DFT results

Zr2Si3Ge (space group C2), (100) surface, 9.0 Å film by PBE => average nearest-neighbor distance 2.615 Å, slab thickness d between the centres of the outermost atoms 6.722 Å, separation of the closest pair of atoms 2.529 Å
CaPbSn2 (space group P2/m), neutral Sn vacancy (site 1 of 4), 24-atom cell by PBEsol (remark: doubtful) => mean density of states in a window of roughly ±0.4 eV centred on EF 0.491 states/eV per atom
galena (PbS) (space group Fm-3m) by r2SCAN => vL (polycrystal) 3.743 km/s, polycrystalline shear wave velocity 2.111 km/s, Debye temperature (elastic) 234.8 K [observed: longitudinal speed of sound 3460 m/s (NaCl type), transverse speed of sound 1910 m/s (NaCl type), Debye temperature 227 K (cubic, single crystal)]
WMoS3Se (space group P3m1), Fe substituting for Mo, 1 in 4 by r2SCAN+D3(BJ) => lattice parameter a 3.206 Å, lattice parameter c 12.43 Å, average distance from the impurity site to the 6 nearest atoms 2.353 Å, relative change in volume per atom -0.356 %
rhombohedral LiBiTi2O6 (space group R3, No. 146) by LDA => E_form -2.82 eV per atom
cubic Ge (110) (space group Ia-3, No. 206), H-terminated 4.9 Å slab by LDA => EA 3.57 eV
Ti2CN (space group R-3m), (11-20) surface, 6.0 Å film by r2SCAN+D3(BJ)-ATM => work function 3.60 eV
rhombohedral Bi2Te2Se (space group R-3m, No. 166), ultrathin sheet, 1L by SCAN => EA 4.45 eV
HfO2 (space group Pbca), (001) surface, 15.1 Å film by r2SCAN => computed minimum vertical band gap 3.933 eV [observed: bulk HfO2 (phase not stated): smallest direct gap 5.9 eV]
orthorhombic SrHfO3 (100) (space group Pnma, No. 62), 11.6 Å thin film by r2SCANh => EA 1.60 eV
orthorhombic InGa2AlP4 (space group Amm2, No. 38) by SCAN => average electron effective mass 0.20 m0
A-type Lu2O3 (space group P-3m1, No. 164) by HSE06@PBE => computed band gap 5.83 eV [observed: Lu2O3 (cubic, Ia-3): band gap 5.8 eV]
cubic Cr3Ga (space group Pm-3n, No. 223), germanium atom occupying a gallium lattice site (Ge_Ga), doped with 25% germanium by PBE => mean density of states in a window of roughly ±0.4 eV centred on EF 0.676 states/eV per atom
monoclinic Mg2SiGeO6 (space group Cm, No. 8) by PBEsol => mixing energy relative to MgSiO3 and MgGeO3 in the C2/m structure 11.56 meV per atom
trigonal AlGaN2 (space group P3m1, No. 156), titanium atom occupying an aluminum lattice site (Ti_Al) (site 3 of 3), doped with 16.7% titanium by PBEsol (remark: doubtful: the moment doesn't fit the electron count, so bands are partly filled on this k-mesh) => total spin moment per cell 0.531 μB, maximum spin magnetic moment on a single atom 0.258 μB
TiSnS4 (space group Imma), Bi substituting for Sn, 1 in 6 by PBE => computed HOMO-LUMO gap 0.000 eV
MnZnS2 (space group P4/mmm) by LDA => mass per unit volume 5.149 g/cm³, average nearest-neighbor distance 2.445 Å, average distance between Mn and its 6 nearest neighbours 2.459 Å, average distance between Zn and its 6 nearest neighbours 2.459 Å
rhombohedral WS2, ultrathin sheet, 3-layer by rev-vdW-DF2 => cleavage energy 0.40 J/m2
hexagonal CrMoCN (11-20) (space group P-6m2, No. 187), 4.2 Å thin film by PBEsol (remark: doubtful) => mean density of states in a window of roughly ±0.2 eV centred on EF 0.807 states/eV per atom
rhombohedral Al2InGaO6 (space group R3, No. 146) by PBEsol => E_form -2.40 eV per atom
4H-ZnS (space group P63mc), (10-10) surface, 10.0 Å film by HSE06@PBE => EA 3.63 eV [observed: ZnS (zincblende, F-43m): electron affinity 3.9 eV]
wolframite-type InVO4 (space group P2/c), (010) surface, 5.7 Å film by PBE => average nearest-neighbor distance 1.800 Å, slab thickness d between the centres of the outermost atoms 4.718 Å, separation of the closest pair of atoms 1.712 Å
SnSiGe2O8 (space group C2) by PBEsol => cell volume per atom 15.3 Å³/atom
monoclinic Pb5Se2Te3 (010) (space group C2/m, No. 12), 6.3 Å thin film by revPBE => EA 3.11 eV
tetragonal Pb2SSe (100) (space group P4/nmm, No. 129), 8.6 Å thin film by WC => IP 4.42 eV
zabuyelite (Li2CO3) (space group C2/c), (001) surface, 8.4 Å film by r2SCAN => EA 0.61 eV
hexagonal AlCu (11-20) (space group P-6m2, No. 187), 5.6 Å thin film by PBEsol => work function 4.12 eV
C15 HfV2 by r2SCAN => lattice parameter a 7.292 Å [observed: a = 7.386 Å (cubic)]
fcc In (110), 8.5 Å thin film by BLYP => work function 3.15 eV [observed: In (I4/mmm): work function 4.2 eV (clean surface in vacuum)]
tetragonal Re2Al (space group I4/mmm, No. 139), neutral aluminum-on-rhenium antisite (Al_Re), 27-atom simulation cell, Al-rich chemical potentials by r2SCAN (remark: doubtful: it includes the strain energy of another functional's geometry) => ΔEf 0.91 eV
hexagonal TiS2 (space group P63/mmc, No. 194) by PBE+D3(BJ) => lattice parameter a 3.309 Å, lattice parameter c 11.58 Å, mass per unit volume 3.387 g/cm³, average nearest-neighbor distance 2.428 Å, average spacing between neighboring layers 5.790 Å [observed: TiS2 (P-3m1): density 3.22 g/cm³ (approximate)]
3R-MoS2 by LDA (remark: doubtful: it includes the strain energy of another functional's geometry) => E_form -1.11 eV per atom [observed: MoS2 (hexagonal, P63/mmc): formation enthalpy -275.7 kJ/mol, or -0.9525 eV/atom (298 K)]